DFT results

formula  theory  remark  result
Σ17(530) grain boundary in Mo (structure 2)  LDA (CP2K, on a learned potential's structure)  -  RA product 0.7079 fΩ m²
Sn_Si at the a-Ti0.50Si0.50/Si contact (plane 3, site 1, 4 Si neighbours, sample 11)  HSE06+SOC  -  impurity segregation energy from the bulk 0.155 eV; ΔSBH for electrons -0.0491 eV
Σ5(210) CSL boundary in Cu decorated with S at interstice no. 1  PET-MAD (a learned potential, grain ang: 16, relaxed ang: 11)  -  segregation energy normalised per defect -1.02 eV; boundary energy γ -0.16 J/m²; volume expansion per unit boundary area 1.26 Å
Al hopping along O-Si⁴⁺-NH(for O) in amorphous SiO2, model A (around 79: Si-O-Si 137° and 138°) at -1.5% strain  HSE06  -  energy change ΔE of the diffusion jump 0.530 eV; E_m 1.88 eV
Li hopping along O-Si⁴⁺-O at a Si(001)/SiO2 interface, model B (around 22: Si-O-Si 150° and 152°) with charge +1  HSE06  -  formation energy E_f with respect to the atom in crystalline silicon and a host of the same charge -2.01 eV; energy change ΔE of the diffusion jump -0.566 eV; E_m 0.145 eV
S_Si at the a-Ti0.50Si0.50/Si contact (sample 11, plane 2, site 1, neighbours: 1 Ti, 4 Si)  PET-MAD (a learned potential, unrelaxed)  -  impurity segregation energy from the bulk -0.694 eV
sample 3 of the junction between Si0.5Ge0.5 and amorphous Ti0.33(Si,Ge)0.67 with Al in place of Ge (atomic layer 1, site 3, first coordination shell: 2 Ti, 1 Ge, 2 Si)  a tunnelling model on r2SCAN (our DFT code, unrelaxed)  -  log10 of the specific contact resistivity in Ω·cm² -9.22
As hopping along O-Si⁴⁺-S(for O) at a Si(110)/SiO2 interface, model E (around 25: Si-O-Si 157° and 138°) at -5.0% strain  PET-MAD (a learned potential)  -  defect formation energy relative to the atom in c-Si 3.89 eV; energy change ΔE of the diffusion jump -0.886 eV
B for Si in plane 4 (site 1, with 4 Si as neighbours) at a contact of amorphous Ti0.50Si0.50 on Si, sample 5  HSE06+SOC  -  impurity segregation energy from the bulk -1.14 eV; ΔSBH for electrons 0.671 eV
COF2 leaving H2(H3SiO)Si-OCF3  OrbMol (a learned potential, on PBE0 structures)  -  barrier height 1.402 eV; energy of reaction -0.031 eV
B hopping along Si¹⁺-Si²⁺-O at a Si(110)/SiO2 interface, model A (entry 3: Si-Si 2.31 Å, Si-O-Si 128°)  PET-MAD (a learned potential)  -  defect formation energy relative to the atom in c-Si 2.20 eV; E_m 0.805 eV
O/Re(1 ML)/Pt/Re(0001) system subjected to -2% strain  r2SCAN (our DFT code)  may be unconverged  work-function change Δφ at 1/4 monolayer -0.10 eV
O/Pt(111)  r2SCAN (our DFT code)  -  O adatom adsorption energy (1/4 ML) -1.36 eV; work-function change Δφ at 1/4 monolayer 0.15 eV; out-of-plane O vibration frequency at 1/4 monolayer 464 1/cm
substitutional Sn on Si site 1 (3 Ti, 2 Ge and 1 Si neighbors) in plane 1 of the amorphous Ti0.62(Si,Ge)0.38/Si0.5Ge0.5 interface (sample 3)  a tunnelling model on HSE06+SOC  -  log10 of the specific contact resistivity in Ω·cm² -8.82
Se_Si at the a-Ni0.50Si0.50/Si contact (plane 2, site 2, 4 Si neighbours, sample 4)  a tunnelling model on HSE06+SOC  -  log10 of the specific contact resistivity in Ω·cm² -9.21
Si hopping along Si⁰-Ge(for Si³⁺)-O at a Si(001)/SiO2 interface, model A (entry 1: Si-Si 2.39 Å, Si-O-Si 118°)  HSE06 (CP2K, on a learned potential's structure)  -  energy change ΔE of the diffusion jump -0.700 eV; E_m 0.972 eV